DFT results

Sm3Au3Sb4 (space group I-43d) | r²SCAN | calculated density: 10.16 g/cm³ | ΔE vs. competing phases: -56 meV atom⁻¹
Zr5Ge4 (space group Pnma) | r²SCAN | calculated density: 7.11 g/cm³ | ΔE vs. competing phases: -35 meV atom⁻¹ | E_coh: 5.81 eV/atom | N(EF): 0.40 per eV per atom